Computed values

[rev-vdW-DF2] Al/β-Mo2N(001) (single adatom, clean surface) (remark: the same calculation in r2SCAN+rVV10 missed its lab check on metal adatoms): adatom adsorption energy E_ads (gas-phase atom as zero, negative if bound) = -3.769 eV
[r2SCAN+rVV10] antipolar Pbca phase of ZrO2 with Mg substituted on 3.12% of the cation sites and 1.56% of the O sites vacant for charge compensation, in-plane lattice fixed to the polar phase's (001) plane at +1% biaxial strain, most stable orientation of this phase, one Zr31MgO63 special quasirandom structure: volume per cation = 33.92 Å^3, mean of the two in-plane normal stresses (positive in tension) = 2.9 GPa
[ωB97M-V//ωB97X-D3(BJ)] dissociative attachment process e + RuOBr4 → Br + RuOBr3⁻ in the gas phase (remark: not checked against measurements; unsure, as CCSD(T) disagrees): thermodynamic energy threshold E_thr at 0 K = -3.16 eV
[r²SCAN] quartz (silicon dioxide) (space group P3_221), silicon-site zinc (remark: the spin is unsure): number of unpaired electrons (q = 0) = 2, number of unpaired electrons (q = -1) = 1, number of unpaired electrons (q = -2) = 0.0
[LDA on r2SCAN+rVV10 geometries] wurtzite AlN(0001) film sandwiched between two Pt(111) electrodes under short-circuit boundary conditions, monodomain ferroelectric 8 cation layers thick, fcc Pt constrained to its in-plane lattice, abrupt interfaces (remark: not checked against measurements; an electrode reconstructed): out-of-plane electric field in the film (negative when opposite to the polarization) = -0.3 MV/cm
[LAK + Landauer transport] bcc-Ta ATGB Σ3 (22-1)/(001) (tilt axis [1-10]) (remark: the same calculation in r2SCAN missed its lab check): RA product = 0.580 fΩ m², 1 − T̄ for electrons incident from the (22-1) grain (T̄ = mean transmission probability) = 48.1 %, 1 − T̄ for electrons incident from the (001) grain (T̄ = mean transmission probability) = 50.0 %, area-normalised Landauer conductance, G/A = 0.8462 ×10¹⁵ S/m²
[r2SCAN + Landauer transport] Σ21 (4-21)[11-2] symmetric tilt grain boundary in CsCl-type RuAl (remark: this method missed its lab check on pure metals' clean boundaries): RA product = 1.31 fΩ m², mean probability of electron backscattering at the interface = 63.8 %, area-normalised Landauer conductance, G/A = 0.4874 ×10¹⁵ S/m²
[HSE] ZrO2 (space group Pca21), interstitial Li (remark: the carriers may be the host's own; a lower state may be missing; a further charge may be stable; this method missed its lab check): most positive stable charge = 1 e, q_min (lowest stable charge state) = 0.00 e
[ωB97X-D3(BJ)] saddle point for the gas-phase Al(CH3)2Cl + Si2H6 → Al(SiH3)(CH3)Cl + SiH3CH3 silylation reaction, reaction path with spin multiplicity 1: r(Si–C) for the bond being formed = 2.21 Å, Mayer bond index for the forming Si-C bond = 0.55
[scalar-relativistic Hartree-Fock] isolated system of one neutral fluorine atom and one neutral chlorine atom, lowest-energy state found, with respect to the isolated atoms (remark: not checked against measurements): interaction energy at a separation of 0.1 Å = 11330.6 eV, interaction energy at a separation of 0.125 Å = 7958.5 eV, interaction energy at a separation of 0.15 Å = 5878.3 eV, interaction energy at a separation of 0.2 Å = 3484.9 eV, interaction energy at a separation of 0.25 Å = 2196.8 eV, interaction energy at a separation of 0.3 Å = 1454.5 eV
[LDA] polar orthorhombic (Pca21) ZrO2 with Be on 3.12% of the cation sites and compensating vacancies on 1.56% of the O sites, film orientation (001), biaxial strain -2%, alloy model: one Zr31BeO63 SQS, domain state: single, tensor axes: 1 = long axis, 3 = P direction from the fluorite reference (remark: not checked against measurements): piezoelectric modulus e31 = -0.43 C m⁻², piezoelectric modulus e32 = -1.85 C m⁻², piezoelectric modulus e15 = 0.16 C m⁻², piezoelectric modulus e24 = 0.91 C m⁻²
[CCSD(T)//ωB97X-D3(BJ)] gas-phase dissociation Me2CO → CH3CO + CH3, parent molecule: acetone (remark: not checked against measurements): BDE at 0 K = 3.56 eV
[r²SCAN] carbon (C) (space group Fd-3m), compressive loading in the [111] direction, uniaxial stress state: compressive true stress σ_true at 24% compressive strain = 502.0 GPa, compressive true stress σ_true at 26% compressive strain = 544.9 GPa, compressive true stress σ_true at 27.2% compressive strain = 549.2 GPa, compressive true stress σ_true at 27.7% compressive strain = 547.6 GPa, compressive true stress σ_true at 28% compressive strain = 544.8 GPa, compressive true stress σ_true at 28.5% compressive strain = 538.7 GPa
[harmonic transition-state theory on optB88-vdW//rev-vdW-DF2] dissociation of adsorbed CH3 into CH2* and H* on Si-terminated Mo3Si(110) (remark: the same calculation in rev-vdW-DF2 missed its lab check on barriers): log₁₀ of the forward rate constant k_f (s⁻¹) at 200 °C = 3.0, log₁₀ of the forward rate constant k_f (s⁻¹) at 300 °C = 4.5, log₁₀ of the forward rate constant k_f (s⁻¹) at 400 °C = 5.6, log10 of the reverse reaction rate per site in s⁻¹ at unit coverages and 300 °C = 11.3
[PBEsol + Boltzmann transport with a constant mean free path] NiBi2 (space group C2/m), structure optimized with r2SCAN, axes chosen so that a > c > b (remark: the same calculation in r2SCAN missed its lab check; the mean Hall coefficient's sign depends on the scattering that is assumed): apparent carrier concentration from the magnitude of the mean Hall coefficient at 295 K = 3.83 ×10²² cm⁻³, μ_H/λ at 295 K (mean free path λ in nm) = 0.947 cm²/Vs
[optB88-vdW//r2SCAN+rVV10] pristine Cu(111), reaction [C5H9O2]* + HfCp(NMe2)3 → NMe2* + [C5H9O2]Hf(C5H5)(NMe2)2* (HfCp(NMe2)3 = (cyclopentadienyl)tris(dimethylamido)hafnium) at a full inhibitor layer of pivalic acid (bound by tBuCOOH → C5H9O2* + ½ H2; 3.4 per nm²), simulation cell cross-section 1.48 nm² (remark: not checked against measurements; a surface atom is drawn up, over an unknown barrier): ΔE_rxn (separated reactants → adsorbed products) = -0.42 eV